Al3Pd2 (#164), randomly distributed Al vacancies, 6.0 defects per 100 lattice sites, i.e. 10% of the Al sublattice
functional: DFT-PBEsol
typical Pd–Pd nearest-neighbor distance: 2.87 Å
typical nearest-neighbor distance from Pd to Al: 2.51 Å
typical Al–Al nearest-neighbor distance: 2.83 Å